First-principles data

compound, symmetry, theory, result
NbMn3Pd12, P4/mmm, r²SCAN, avg. Bader vol. (Nb) 12.5 Å³; avg. Bader vol. (Mn) 11.0 Å³; avg. Bader vol. (Pd) 16.2 Å³
pyrochlore Lu₂V₂O₇, -, r2SCAN+U, avg. Bader vol. (Lu) 11.5 Å³; avg. Bader vol. (V) 6.9 Å³; avg. Bader vol. (O) 12.1 Å³
Ca2 Ga1 Ge3 Ni4, "P-4m2, tetragonal", r²SCAN, avg. Bader vol. (Ca) 13.0 Å³; avg. Bader vol. (Ni) 15.5 Å³; avg. Bader vol. (Ga) 16.1 Å³; avg. Bader vol. (Ge) 19.1 Å³
Sr2InF7, P21/c, r²SCAN, avg. Bader vol. (Sr) 15.9 Å³; avg. Bader vol. (In) 10.9 Å³; avg. Bader vol. (F) 13.8 Å³
CaLaPd5Ga2, P4/mmm, r²SCAN, avg. Bader vol. (Ca) 14.0 Å³; avg. Bader vol. (La) 18.5 Å³; avg. Bader vol. (Pd) 20.2 Å³; avg. Bader vol. (Ga) 17.4 Å³
Cu1 Na1 Pu1 S3, "Cmcm, orthorhombic", r²SCAN, avg. Bader vol. (Na) 10.2 Å³; avg. Bader vol. (Cu) 13.1 Å³; avg. Bader vol. (Pu) 18.5 Å³; avg. Bader vol. (S) 29.1 Å³
Bi2 I1 O4 Sm1, "P4/mmm, tetragonal", r²SCAN, avg. Bader vol. (Sm) 14.8 Å³; avg. Bader vol. (Bi) 20.6 Å³; avg. Bader vol. (O) 13.7 Å³; avg. Bader vol. (I) 40.7 Å³
In1 Pd9 Sb2, "P4/mmm, tetragonal", r²SCAN, avg. Bader vol. (Pd) 16.1 Å³; avg. Bader vol. (In) 14.9 Å³; avg. Bader vol. (Sb) 17.0 Å³
Al1 Ir2 Sc1, "P4/mmm, tetragonal", r²SCAN, avg. Bader vol. (Sc) 9.1 Å³; avg. Bader vol. (Ir) 23.0 Å³; avg. Bader vol. (Al) 4.7 Å³
Ba3Pt2, R-3m, r2SCAN+rVV10, avg. Bader vol. (Ba) 39.6 Å³; avg. Bader vol. (Pt) 40.1 Å³
Cl5 K4 Rb1, "C2/m, monoclinic", r2SCAN+rVV10, avg. Bader vol. (Rb) 27.9 Å³; avg. Bader vol. (K) 21.5 Å³; avg. Bader vol. (Cl) 39.4 Å³
Cs1 H1 O4 Se1, "P2₁/c, monoclinic", r²SCAN, avg. Bader vol. (Cs) 36.4 Å³; avg. Bader vol. (H) 1.4 Å³; avg. Bader vol. (Se) 9.0 Å³; avg. Bader vol. (O) 18.8 Å³
Ag2 Sb1 Se4 Y1, "P2/m, monoclinic", r²SCAN, avg. Bader vol. (Ag) 19.9 Å³; avg. Bader vol. (Y) 15.3 Å³; avg. Bader vol. (Sb) 22.1 Å³; avg. Bader vol. (Se) 28.8 Å³
Y6PS5, C2/m, r²SCAN, avg. Bader vol. (Y) 15.2 Å³; avg. Bader vol. (P) 29.4 Å³; avg. Bader vol. (S) 27.3 Å³
Cr1 H1 O8 Se3, "P2₁/c, monoclinic", r2SCAN+U, avg. Bader vol. (Cr) 7.7 Å³; avg. Bader vol. (H) 1.4 Å³; avg. Bader vol. (Se) 15.9 Å³; avg. Bader vol. (O) 15.0 Å³
Ir5 Mo1 Ta4, "P4/mmm, tetragonal", r²SCAN, avg. Bader vol. (Ta) 12.8 Å³; avg. Bader vol. (Mo) 12.8 Å³; avg. Bader vol. (Ir) 18.4 Å³
B10 La2 Ru1, "Pbam, orthorhombic", r²SCAN, avg. Bader vol. (La) 18.9 Å³; avg. Bader vol. (Ru) 15.7 Å³; avg. Bader vol. (B) 8.8 Å³
Ag3 Ba2 Mg6, "P-62m, hexagonal", r²SCAN, avg. Bader vol. (Ba) 30.7 Å³; avg. Bader vol. (Mg) 17.4 Å³; avg. Bader vol. (Ag) 47.0 Å³
Ca2 P3 Pt7 Ti1, "I-4m2, tetragonal", r²SCAN, avg. Bader vol. (Ca) 12.3 Å³; avg. Bader vol. (Ti) 9.1 Å³; avg. Bader vol. (Pt) 19.9 Å³; avg. Bader vol. (P) 15.3 Å³
KScSnF6, P3, r²SCAN, avg. Bader vol. (K) 19.4 Å³; avg. Bader vol. (Sc) 8.3 Å³; avg. Bader vol. (Sn) 21.6 Å³; avg. Bader vol. (F) 15.7 Å³
Ni8SiAs2, C2/m, r²SCAN, avg. Bader vol. (Ni) 10.9 Å³; avg. Bader vol. (Si) 10.4 Å³; avg. Bader vol. (As) 14.1 Å³
Ca2 Pb1 Se4 Sr1, "P2/m, monoclinic", r2SCAN+rVV10, avg. Bader vol. (Sr) 19.1 Å³; avg. Bader vol. (Ca) 14.1 Å³; avg. Bader vol. (Pb) 25.5 Å³; avg. Bader vol. (Se) 37.4 Å³
C₂₀H₁₈N₄O₁₂S₂, "P-1, triclinic", r2SCAN+rVV10, avg. Bader vol. (C) 9.4 Å³; avg. Bader vol. (H) 4.2 Å³; avg. Bader vol. (O) 16.9 Å³; avg. Bader vol. (N) 13.5 Å³; avg. Bader vol. (S) 5.1 Å³
As2 Au1 La1, "Pnma, orthorhombic", r²SCAN, avg. Bader vol. (La) 21.4 Å³; avg. Bader vol. (Au) 20.4 Å³; avg. Bader vol. (As) 24.8 Å³